Within r²SCAN, EuMn2P2 in P-3m1, #164 is found to have an absorption cross section per unit volume of a small sphere in water from 400 to 700 nm of 11 μm²/μm³ and an absorption cross section per unit volume of a small sphere in water from 700 to 1350 nm of 4.6 μm²/μm³. Within r²SCAN, MnSn3 in P-1, #2 is found to have an electronic density of states at the Fermi level N(EF) of 0.48 per eV per atom. Ca8Mn6Ti2O23 in Pmm2, #25 was studied in HSE, where its calculated band gap equals 0.00 eV. Within r²SCAN, Sc2AuS in Cmcm, #63 is found to have a Sc-3d N(EF) per eV per Sc atom of 0.78, an Au-5d N(EF) per eV per Au atom of 0.068 and a S-3p N(EF) per eV per S atom of 0.042.